DFT results

Compound  Space group  System  Theory  Mean atomic volume [Å³ per atom]
CuIn5Pd4  P3m1  -  PET-MAD-S 1.6 (machine-learned potential)  18.6
Cd8RhU2  P4/mmm  -  rVV10  23.7
Ca2AgAuAs2  P-6m2  -  PBEsol  21.7
LaO8Ta2Y  C2  +2% equibiaxial strain in (001)  MACE-MPA-0 (machine-learned potential)  13.6